Calculated properties

Compound	Case	Functional	Remark	ΔE for moving the solute from its most stable bulk Ir site to the segregation site (negative = downhill) [eV]
C diffusion along the Σ5 (310)[001] symmetric tilt grain boundary in fcc Ir	-	r²SCAN	this method missed its lab check	-1.92
N diffusion along the coincidence interface of Ir(111) with Ta-terminated WC-type TaN(0001)	matched at 16:13 surface cells, rotated by 13.9°, TaN strained by 2.7% and 2.7%	PBEsol	the same calculation in r2SCAN missed its lab check; an idealized interface	-3.09
Cu diffusion along the coincidence interface of Ir(111) with N-terminated TiN(111)	matched at 16:13 surface cells, rotated by 13.9°, TiN strained by 0.8% and 0.8%	PBEsol	the same calculation in r2SCAN missed its lab check; an idealized interface	-1.19